Simulation summary

Formula	Space group	Method	Remark	E − E(Pna21 ordering) [meV atom⁻¹]
CdHgS$_{2}$	Cm	B3LYP	doubtful: it includes the strain energy of another functional's geometry	0.176